Calculated properties

Crystal, Space group, Method, Result
rhombohedral Ca3Sn(CN2)4, "R3m, #160", r²SCAN, net moment 0.00 μB/atom
triclinic K2Sr14Ge3Te9, "P1, #1", r2SCAN+rVV10, volume 34.4 Å³/atom
SrPbIn2Ge8N14, P-4, r²SCAN, net moment 0.00 μB/atom
Hf16Ta4TlC16Sb8, P-3m1, r2SCAN+rVV10, net moment 0.00 μB/atom
monoclinic Ca3Nb4O12Cl2, "C2/c, #15", HSE06, computed band gap 4.84 eV
orthorhombic LiLaH2O, "Pnma, #62", r²SCAN, density 5.18 g/cm³; cohesive energy 4.19 eV/atom
rhombohedral Te, "R-3m, #166", r2SCAN+D4, net moment 0.00 μB/atom
cubic Ni13Ir8Al2B6, "Fm-3m, #225", r²SCAN, energy of formation -0.29 eV/atom